Calculated properties

* TiW2 (I4/mmm): r²SCAN D(E) averaged from about 0.2 eV below to about 0.2 eV above EF 0.953 states/eV per atom, average vF 4.364 10⁵ m/s
* orthorhombic Ca4SeTe3 (No. 65), I substituting for Se (ISe), 1 in every 4 substituted: SCAN+rVV10 (remark: doubtful: it includes the strain energy of another functional's geometry) substitutional energy 1.48 eV